Simulation summary

Crystal  Functional  Work of separation per unit area [J/m²]  Shortest film–substrate distance [Å]  Work function difference (ZrS minus Cu) [eV]
tetragonal ZrS(001)/fcc Cu(100) interface  r2SCAN+rVV10  1.47  2.50  -1.09